Computed values

- gaseous Sb(OH)3⁻, doublet, anion of: trihydroxoantimony: ωB97X-D3(BJ) smallest antimony–oxygen internuclear separation (central atom to ligand) 2.000 angstrom, longest centre–ligand distance r_max(Sb–O) 2.200 angstrom, smallest angle subtended at antimony by two bonded oxygen atoms 77 deg, largest O–Sb–O bond angle 158 deg
- gaseous SbO(OH), name: hydroxooxoantimony: ωB97X-D3(BJ) smallest antimony–oxygen internuclear separation (central atom to ligand) 1.791 angstrom, longest centre–ligand distance r_max(Sb–O) 1.943 angstrom, O–Sb–O valence angle 102 deg
- gaseous Sb(OMe)3, name: trimethoxoantimony: ωB97X-D3(BJ) smallest antimony–oxygen internuclear separation (central atom to ligand) 1.930 angstrom, longest centre–ligand distance r_max(Sb–O) 1.955 angstrom, smallest angle subtended at antimony by two bonded oxygen atoms 93 deg, largest O–Sb–O bond angle 102 deg
- gaseous Sb(OEt)3⁻, doublet, anion of: triethoxoantimony: ωB97X-D3(BJ) smallest antimony–oxygen internuclear separation (central atom to ligand) 2.011 angstrom, longest centre–ligand distance r_max(Sb–O) 2.143 angstrom, smallest angle subtended at antimony by two bonded oxygen atoms 85 deg, largest O–Sb–O bond angle 165 deg
- gaseous SbO2(OH), name: hydroxodioxoantimony: ωB97X-D3(BJ) smallest antimony–oxygen internuclear separation (central atom to ligand) 1.784 angstrom, longest centre–ligand distance r_max(Sb–O) 1.916 angstrom, smallest angle subtended at antimony by two bonded oxygen atoms 109 deg, largest O–Sb–O bond angle 141 deg